DFT results

KGdTe<sub>2</sub> [No. 166] | r2SCAN+rVV10 shifted to the HSE06 gap | computed absorption onset relative to the band gap: 0.38 eV | threshold energy for direct absorption of 10 per micrometer: 2.78 eV | α<sub>direct</sub> at λ = 589 nm: 0.39 per μm | ideal PCE at 0.5 μm absorber thickness (direct transitions only): 15.7 %
Cs<sub>3</sub>Sc<sub>3</sub>TiS<sub>8</sub> [No. 166] | r2SCAN+rVV10 shifted to the HSE06 gap | computed absorption onset relative to the band gap: 0.16 eV | threshold energy for direct absorption of 10 per micrometer: 2.73 eV | α<sub>direct</sub> at λ = 589 nm: 2.0 per μm | ideal PCE at 0.5 μm absorber thickness (direct transitions only): 19.8 %